First-principles data

Task: estimate the SG4 result for Ge<sub>8</sub>Pd<sub>3</sub>Pt<sub>3</sub> (P2/m) (remark: doubtful: it includes the strain energy of another functional's geometry).
Answer: mixing enthalpy with respect to R-3m Pt<sub>3</sub>Ge<sub>4</sub> and R-3m Pd<sub>3</sub>Ge<sub>4</sub> -2.919 meV/atom